Simulation summary

At the DFT-r2SCAN level, Gd2Al7 [Imma] shows an energy of formation of -0.38 eV/atom.
According to r²SCAN+rVV10, tetragonal Cs$_3$CdBr$_5$ [No. 140] has an energy of formation of -1.74 eV/atom.
According to r²SCAN+U, rhombohedral Ca$_4$CoO$_5$ [No. 166] has an energy of formation of -2.85 eV/atom.
At the DFT-r2SCAN level, orthorhombic Sc$_2$NiH$_9$ [No. 71] shows an energy of formation of -0.09 eV/atom.
At the r²SCAN+rVV10 level, BiKP2S6 [#4] shows an energy of formation of -0.64 eV/atom.
At the HSEsol level, orthorhombic BaAu$_2$SnS$_4$ [No. 23] shows an energy of formation of -0.84 eV/atom.
At the r²SCAN+rVV10 level, monoclinic Cs$_2$Hg$_5$Cl$_{12}$ [No. 12] shows an energy of formation of -1.19 eV/atom.
At the DFT-r2SCAN level, LiLu3Co2C3 [Cccm] shows an energy of formation of -0.28 eV/atom.
According to r²SCAN+rVV10, Rb6OI2 [Fm-3m] has an energy of formation of -1.06 eV/atom.
According to DFT-r2SCAN, tetragonal Zr$_3$Ni$_4$Ge$_2$Te$_2$ [No. 121] has an energy of formation of -0.68 eV/atom.
According to DFT-r2SCAN, orthorhombic U$_2$Co$_5$B$_4$ [No. 69] has an energy of formation of -0.34 eV/atom.
According to r²SCANh, monoclinic RbInCrF$_4$ [No. 8] has an energy of formation of -2.53 eV/atom.
According to DFT-r2SCAN, triclinic LiCuS [No. 2] (NM calculation) has an energy of formation of -0.80 eV/atom.
At the DFT-PBE level, trigonal CsScSn$_2$S$_6$ [No. 162] shows an energy of formation of -0.98 eV/atom.
At the DFT-r2SCAN level, GdIr4B4 [P42/n] shows an energy of formation of -0.62 eV/atom.
According to DFT-r2SCAN, ScRh2Cu [Fm-3m] has an energy of formation of -0.51 eV/atom.